DFT results

Within GGA-PBEsol, Rb₂SrCd₂S₄ (rubidium strontium cadmium sulfide) (#12) ((001) plane strained biaxially by -2%) is found to have a strain energy of 4.800 meV atom⁻¹ and a mean in-plane stress (negative in compression) of -1.423 GPa.
Within optB88-vdW, Ba3CaTe4 (Cmmm) (-1% biaxial strain in the (001) plane) is found to have a strain energy of 1.610 meV atom⁻¹ and a mean in-plane stress (negative in compression) of -0.645 GPa.
CsAuF6 (R-3) (-3% biaxial strain in the (10-10) plane, other dimensions held) was studied in SevenNet-l3i5 (machine-learned potential), where its strain energy equals 3.725 meV atom⁻¹ and its mean in-plane stress (negative in compression) equals -1.094 GPa.
AsIn₅NP₃ (#44) (-3% strain applied along the [100] axis) was studied in r²SCAN, where its strain energy equals 6.755 meV atom⁻¹ and its applied uniaxial stress (σ > 0 for tension) equals -3.013 GPa.
BaP₃ (barium phosphide) (#12) ((100) plane strained biaxially by +3%, remaining dimensions unchanged) was studied in GGA-PBEsol, where its strain energy equals 14.39 meV atom⁻¹ and its mean in-plane stress (negative in compression) equals 3.054 GPa.
Within PET-MAD-S 1.6 (machine-learned potential), pyrite-type tin dioxide (#205) (applied [110]–[001] shear of +1.5%) is found to have a strain energy of 0.937 meV atom⁻¹ and a shear stress σ_s of 1.834 GPa.
AlIn₃NP₃ (#8) (applied [001]–[010] shear of +5.4%) was studied in GFN1-xTB (tight binding), where its strain energy equals 5.158 meV atom⁻¹ and its shear stress σ_s equals 1.386 GPa.
Al₂As₃B (#156) (+0.5% strain applied along the [0001] axis) was studied in GGA-PBEsol, where its strain energy equals 0.256 meV atom⁻¹ and its applied uniaxial stress (σ > 0 for tension) equals 0.859 GPa.
BeZn₃Te₄ (beryllium zinc telluride) (#115) ((100) plane strained biaxially by -2.4%) was studied in SevenNet-l3i5 (machine-learned potential), where its strain energy equals 8.987 meV atom⁻¹ and its mean in-plane stress (negative in compression) equals -2.164 GPa.
SC16 gallium arsenide (+3% strain applied along the [001] axis) was studied in GGA-PBEsol, where its strain energy equals 5.922 meV atom⁻¹ and its applied uniaxial stress (σ > 0 for tension) equals 3.081 GPa.
ZnN₆ (zinc nitride) (#14) ((001) plane strained biaxially by -1%) was studied in rVV10, where its strain energy equals 0.399 meV atom⁻¹ and its mean in-plane stress (negative in compression) equals -0.472 GPa.
Within r²SCAN, Mg₃HgS₄ (magnesium mercury sulfide) (#215) ((110) plane strained biaxially by +3%, remaining dimensions unchanged) is found to have a strain energy of 16.87 meV atom⁻¹ and a mean in-plane stress (negative in compression) of 3.625 GPa.
Within GFN1-xTB (tight binding), 2H-tungsten diselenide (-3% strain applied along the [0001] axis) is found to have a strain energy of 4.900 meV atom⁻¹ and an applied uniaxial stress (σ > 0 for tension) of -3.070 GPa.
hexagonal-diamond germanium (#194) ((11-20) plane strained biaxially by +2.4%) was studied in vdW-DF3-opt2, where its strain energy equals 12.02 meV atom⁻¹ and its mean in-plane stress (negative in compression) equals 3.285 GPa.
Al₆AsP₃Sb₂ (#156) (+0.5% strain applied along the [0001] axis) was studied in r²SCAN, where its strain energy equals 0.270 meV atom⁻¹ and its applied uniaxial stress (σ > 0 for tension) equals 0.731 GPa.
boron monoselenide (#166) ((0001) plane strained biaxially by -0.8%) was studied in PET-MAD-S 1.6+D3(BJ) (machine-learned potential), where its strain energy equals 1.751 meV atom⁻¹ and its mean in-plane stress (negative in compression) equals -2.208 GPa.
dicopper tin trisulfide (#9) (-1% strain applied along the [001] axis) was studied in MACE-MPA-0+D3(BJ) (machine-learned potential), where its strain energy equals 0.346 meV atom⁻¹ and its applied uniaxial stress (σ > 0 for tension) equals -0.566 GPa.
Mg₅ZnTe₆ (magnesium zinc telluride) (#162) (+2% strain applied along the [0001] axis) was studied in r²SCAN, where its strain energy equals 2.828 meV atom⁻¹ and its applied uniaxial stress (σ > 0 for tension) equals 1.748 GPa.
intermetallic TiAg₃ (#194) ((0001) plane strained biaxially by +1%) was studied in EAM (force field), where its strain energy equals 1.992 meV atom⁻¹ and its mean in-plane stress (negative in compression) equals 1.774 GPa.
rutile germanium dioxide (#136) (applied [001]–[100] shear of +1.5%) was studied in rigid-ion Morse (force field), where its strain energy equals 1.115 meV atom⁻¹ and its shear stress σ_s equals 2.533 GPa.
Al₂Se₅ (aluminum selenide) (#87) (+2% strain applied along the [100] axis) was studied in AM05, where its strain energy equals 1.077 meV atom⁻¹ and its applied uniaxial stress (σ > 0 for tension) equals 0.774 GPa.
AlAsInP (#156) (applied [1-100]–[0001] shear of +3%) was studied in PET-MAD-S 1.6 (machine-learned potential), where its strain energy equals 1.771 meV atom⁻¹ and its shear stress σ_s equals 0.816 GPa.
wurtz-kesterite Ag₂S₄SiZn ((010) plane strained biaxially by +3%) was studied in GGA-PBEsol, where its strain energy equals 11.49 meV atom⁻¹ and its mean in-plane stress (negative in compression) equals 2.992 GPa.
rutile HfO2 (P42/mnm) (+2% biaxial strain in the (001) plane, other dimensions held) was studied in r²SCAN, where its strain energy equals 14.09 meV atom⁻¹ and its mean in-plane stress (negative in compression) equals 9.051 GPa.